Calculated properties

The reaction Sn* + 4 F* + 2 Si(CH3)3(OCH3)(g) → Sn vacancy + SnF2(OCH3)2(g) + 2 SiF(CH3)3(g) at a top Sn atom (originally bonded to 5 O and 1 F) on fluorine-terminated rutile SnO2(110) at 9.3 F nm⁻² (1.29 nm² supercell) was studied in HSE06-D3(BJ)//r2SCAN+rVV10 (remark: r2SCAN+rVV10 missed its lab check on which materials etch; sensitive to the slab's thickness), where its total reaction energy per atom removed equals 5.16 eV.

The reaction Ba* + 2 F* + 2 SiCl4(g) → Ba vacancy + BaCl2(g) + 2 SiFCl3(g) at a top Ba atom (originally bonded to 7 F) on BaF2 (111) surface (1.48 nm² supercell) was studied in r2SCAN+rVV10 (remark: this method missed its lab check on which materials etch), where its total reaction energy per atom removed equals 4.42 eV.

Within ωB97M-V//r2SCAN+rVV10, the reaction Hf* + 4 F* + 4 Htfac(g) → Hf vacancy + Hf(tfac)4(g) + 4 HF(g) (tfac = trifluoroacetylacetonate) at a top Hf atom (originally bonded to 6 F; already out on the surface, 6.3 Å from its lattice site) on fluorinated (-111)-oriented slab of monoclinic HfO2 with 18.3 × 10¹⁴ fluorine atoms per cm² (1.31 nm² supercell with the surface rebuilt) (remark: r2SCAN+rVV10 missed its lab check on which materials etch; the surface has many rebuilt forms, and lower ones may exist; the surface is metastable, as it has a lower form) is found to have a total reaction energy per atom removed of 1.84 eV.

The reaction Pb* + 2 F* + 2 HNMe2(g) → Pb vacancy + Pb(NMe2)2(g) + 2 HF(g) at a top Pb atom (originally bonded to 7 F) on β-PbF2 (111) surface (1.35 nm² supercell) was studied in RPBE//r2SCAN+rVV10 (remark: r2SCAN+rVV10 missed its lab check on which materials etch; may include a rearrangement of the surface; the vacancy's form may be peculiar to r2SCAN+rVV10), where its total reaction energy per atom removed equals 4.91 eV.

The reaction La* + 3 HCl(g) + TMEDA(g) → La vacancy holding 3 H + LaCl3(TMEDA)(g) (TMEDA = tetramethylethylenediamine) at a top La atom (originally bonded to 6 O) on bare h-La2O3(0001) slab (1.20 nm² supercell) was studied in rev-vdW-DF2//r2SCAN+rVV10 (remark: not checked against measurements), where its total reaction energy per atom removed equals -2.94 eV.

Within RPBE//r2SCAN+rVV10, the reaction Mn* + 2 Cl* + 2 THF(g) → Mn vacancy + MnCl2(THF)2(g) at a top Mn atom (originally bonded to 5 Cl) on MnCl2(10-14) (1.58 nm² cell) (remark: not checked against measurements) is found to have a total reaction energy per atom removed of 0.18 eV.

The etch reaction CuCl2(s) + 2 Htfac(g) → Cu(tfac)2(g) + 2 HCl(g) (tfac = trifluoroacetylacetonate) of periodic bulk crystal of CuCl2 (C2/m) was studied in RPBE//r2SCAN+rVV10 (remark: only r2SCAN+rVV10 has a lab check's verdict), where its total reaction energy per atom removed equals 0.68 eV.

Within RPBE//r2SCAN+rVV10, the reaction Cd* + 2 F* + HI(g) → Cd vacancy + CdFI(g) + HF(g) at a top Cd atom (originally bonded to 7 F) on CdF2 (111) surface (1.50 nm² supercell) (remark: r2SCAN+rVV10 missed its lab check on which materials etch) is found to have a total reaction energy per atom removed of 1.22 eV.

Within HSE06-D3(BJ)//r2SCAN+rVV10, the etch reaction InF3(s) + 2 iPrOH(g) → InF(OiPr)2(g) + 2 HF(g) of periodic bulk crystal of InF3 (R-3c) (remark: only r2SCAN+rVV10 has a lab check's verdict) is found to have a total reaction energy per atom removed of 3.74 eV.

The reaction Co* + 2 F* + 2 Hhfac(g) → Co vacancy + Co(hfac)2(g) + 2 HF(g) at a top Co atom (originally bonded to 5 F) on CoF2 (110) surface (1.25 nm² supercell) was studied in HSE06-D3(BJ)//r2SCAN+rVV10 (remark: r2SCAN+rVV10 missed its lab check on which materials etch; another spin state is close in energy), where its total reaction energy per atom removed equals 2.39 eV.

The etch reaction 1/2 Y2O3(s) + 3 HCl(g) + 2 N2H4(g) → YCl3(N2H4)2(g) + 1.5 H2O(g) of periodic bulk crystal of Y2O3 (Ia-3) was studied in HSE06-D3(BJ)//r2SCAN+rVV10 (remark: only r2SCAN+rVV10 has a lab check's verdict), where its total reaction energy per atom removed equals -1.62 eV.

The reaction Ca* + 2 HCl(g) + 2 pyridine(g) → Ca vacancy holding 2 H + CaCl2(py)2(g) (py = pyridine) at a top Ca atom (originally bonded to 5 O) on bare (100) facet of CaO (1.37 nm² supercell) was studied in r2SCAN+rVV10 (remark: not checked against measurements), where its total reaction energy per atom removed equals -2.25 eV.